## Zr–O bond cleavage by HF in the zirconium silicate cluster model ZrF₃-OSi(OH)₃ in aqueous solution, extra explicit waters: 3, etchant: 1 M, path: new group binds to the metal first
r²SCAN-D4/SMD//B3LYP-D4 results
remark: this method missed its lab check; includes the metal's uptake of water; the metal may hold too few waters; forms with a further bridge, which can be much lower, were left out
Gibbs energy of the product complex relative to the separated reactants (25 °C): -86.7 kJ/mol

## HF/H₃O⁺ attack on the Si-O bond of Si(C(CH₃)₃)(OH)₂-OSiH₃ in water (cluster model of a low-k dielectric or a silane monolayer), 3 additional explicit water molecules, 1 M preassociated etchant, associative pathway
ωB97M-V/SMD//B3LYP-D4 results
remark: this method missed its lab check
Gibbs energy of the product complex relative to the separated reactants (25 °C): 8.2 kJ/mol

## cleavage of the Si–N bond of SiF₂-NH in cyclic SiF₂NH(SiH₂NH), a cluster model for silicon nitride, by aqueous HF₂⁻, 3 additional explicit H₂O, etchant at 1 mol L⁻¹, associative reaction path
LC-ωPBE-D3(BJ)/SMD//B3LYP-D4 results
remark: this method missed its lab check
Gibbs energy of the product complex relative to the separated reactants (25 °C): -147.9 kJ/mol

## aqueous cleavage of the Zn-O bond of Zn(OH)(H2O)2-OGa(OH)2(H2O) (a cluster model of an oxide of In, Ga, Zn or Sn, such as IGZO or ITO) by water, hydrolysis pathway, in pure water, 3 extra water molecules treated explicitly
ωB97M-V/C-PCM//B3LYP-D4 results
remark: this method missed its lab check; includes the metal's uptake of water; the metal may hold too few waters; forms with a further bridge, which can be much lower, were left out
Gibbs energy of the product complex relative to the separated reactants (25 °C): 1.2 kJ/mol

## cleavage of the Si-N bond in Si(NH₂)₃-NH₂ (a Si3N4 model cluster) by aqueous F⁻, 2 additional explicit H₂O, etchant at 1 mol L⁻¹, associative reaction path
PBE0-D3(BJ)/SMD//B3LYP-D4 results
remark: this method missed its lab check
Gibbs energy of the product complex relative to the separated reactants (25 °C): 2.9 kJ/mol

## Al–O cleavage of [Al(OH)₃-OSi(OH)₃]⁻(aq) by OH⁻(aq) (Al silicate cluster model), explicit solvation by 3 extra waters, 1 molar etchant, hydrolytic mechanism
PBE0-D3(BJ)/SMD//B3LYP-D4 results
remark: this method missed its lab check; continuum solvation is poor at so high a charge; includes the metal's uptake of water; the metal may hold too few waters; forms with a further bridge, which can be much lower, were left out
Gibbs energy of the product complex relative to the separated reactants (25 °C): 8.8 kJ/mol

## B–N bond cleavage in B(NH₂)(OH)–NHB(NH₂)₂ (cluster model of BN) by aqueous HF, 3 additional explicit H₂O, etchant at 1 mol L⁻¹, associative reaction path
DLPNO-CCSD(T)/CBS//B3LYP-D4 plus ωB97M-V/SMD solvation results
remark: this method missed its lab check
Gibbs energy of the product complex relative to the separated reactants (25 °C): -51.1 kJ/mol

## aq. H₂O₂ oxidation of Ga(OH)₂(H₂O)-PH₂ (Ga-P bond, GaP cluster model), microsolvated by 2 additional H2O, c(etchant) = 1 mol/L, oxidation in multiple steps
LC-ωPBE-D3(BJ)/SMD//B3LYP-D4 results
remark: this method missed its lab check; includes the metal's uptake of water; the metal may hold too few waters
Gibbs energy of the product complex relative to the separated reactants (25 °C): -359.1 kJ/mol

## the aqueous cleavage of the Si-Si bond of SiH(NH2)2-SiH3 (a cluster model of silicon-rich nitride) by F⁻, 3 further explicit waters, etchant at 1 mol/L, associative path
ωB97M-V/SMD//B3LYP-D4 results
remark: this method missed its lab check
Gibbs energy of the product complex relative to the separated reactants (25 °C): -81.8 kJ/mol

## F⁻-induced Si–Si bond scission in the silicon model cluster SiF₃–SiH₂OH in water, 3 additional explicit H₂O, etchant at 1 mol L⁻¹, associative reaction path
ωB97M-V/SMD//B3LYP-D4 results
remark: this method missed its lab check
Gibbs energy of the product complex relative to the separated reactants (25 °C): -155.5 kJ/mol

## aqueous cleavage of the Si-Si bond of SiF-Si across the dimer of a nine-atom cage cut from Si(100) and capped with H (a cluster model of silicon) by water, neat H₂O, associative path, 3 added explicit H₂O
r²SCAN-D4/SMD//B3LYP-D4 results
remark: this method missed its lab check
Gibbs energy of the product complex relative to the separated reactants (25 °C): -76.9 kJ/mol

## the aqueous cleavage of the In-O bond of In(OH)F(H2O)-OIn(OH)2(H2O) (a cluster model of In2O3) by HF2⁻, 3 further explicit waters, etchant at 1 mol/L, a path on which the metal first binds the new group
LC-ωPBE-D3(BJ)/SMD//B3LYP-D4 results
remark: this method missed its lab check; includes the metal's uptake of water; the metal may hold too few waters; forms with a further bridge, which can be much lower, were left out
Gibbs energy of the product complex relative to the separated reactants (25 °C): -56.4 kJ/mol

## the aqueous cleavage of the Al-O bond of AlCl2(H2O)-OAl(OH)2(H2O) (a cluster model of Al2O3) by HF2⁻, 3 further explicit waters, etchant at 1 mol/L, a path on which the metal first binds the new group
PBE0-D3(BJ)/SMD//B3LYP-D4 results
remark: this method missed its lab check; includes the metal's uptake of water; the metal may hold too few waters; forms with a further bridge, which can be much lower, were left out
Gibbs energy of the product complex relative to the separated reactants (25 °C): -57.3 kJ/mol

## the aqueous cleavage of the Si-Si bond of SiH3-SiH3 (a cluster model of silicon) by F⁻, 4 further explicit waters, etchant at 1 mol/L, associative path
LC-ωPBE-D3(BJ)/SMD//B3LYP-D4 results
remark: this method missed its lab check
Gibbs energy of the product complex relative to the separated reactants (25 °C): -27.0 kJ/mol

## aqueous cleavage of the Si-N bond of Si(OPO(OH)2)(OH)2-NHSiH3 (a cluster model of nitride in phosphoric acid) by two HF, 3 additional explicit water molecules, 1 M preassociated etchant, associative pathway
r²SCAN-D4/SMD//B3LYP-D4 results
remark: this method missed its lab check
Gibbs energy of the product complex relative to the separated reactants (25 °C): -99.3 kJ/mol

## the aqueous cleavage of the Si-Si bond of SiH3-SiH3 (a cluster model of silicon) by water, 6 further explicit waters, in pure water, associative path
r²SCAN-D4/SMD//B3LYP-D4 results
remark: this method missed its lab check
Gibbs energy of the product complex relative to the separated reactants (25 °C): -47.4 kJ/mol